Simulation summary

Sn2Te2Se in R-3m | r2SCAN+rVV10 | elongation of the equilibrium shape: 1 | flatness of the equilibrium shape: 2.328 | share of the equilibrium shape on its main form of face: 45 % | mean surface energy of the equilibrium shape: 0.31 J/m² | formation energy of a 5 nm particle: -0.213 eV per atom | sphericity of the equilibrium shape: 0.83
Ti2AlO in P63/mmc, (20-21) surface | r2SCAN | surface energy: 1.69 J/m2
IrW23N48 in C222 | r2SCAN | density: 5.67 g/cm³ | energy above competing phases: 233 meV/atom | cohesive energy: 6.06 eV/atom | states at Fermi level: 0.11 per eV per atom
Al2GeSe in I-42d | r2SCAN | binding energy of a hydrogen-like donor: 43.8 meV | orbital radius of a hydrogen-like donor: 13.5 Å | static permittivity that screens a point charge: 12.1
LiScSi2O6 clinopyroxene in C2/c | r2SCAN | formation energy: -3.17 eV/atom
Mg6Ge2Si in Immm | r2SCAN | volume: 21.4 Å³/atom
K2Pd3S4 in Fddd | r2SCAN | volume: 23.5 Å³/atom
Si2Se in Pmmn, orbitals: Se Si | r2SCAN+D4 | exfoliation energy: 22.0 meV/Å² | share of Se s at the top of a free layer's filled states: 0.00 % | share of Se p at the top of a free layer's filled states: 82 % | share of Si s at the top of a free layer's filled states: 0.00 % | share of Si p at the top of a free layer's filled states: 16 % | share of Se s at the bottom of a free layer's empty states: 5 %
C6H6O8N4F4 in P21/c | r2SCAN+rVV10 | bulk modulus: 19 GPa
PdAu in I41/amd, (213) surface plane | r2SCAN | surface energy: 1.46 J/m2
orthorhombic Cu2MnGeSe4 | r2SCAN | energy of the cheapest swap of two unlike atoms: 0.17 eV
Chevrel phase LiMo6Se8 in R-3 | r2SCAN | shear modulus: 11 GPa | Young's modulus: 31 GPa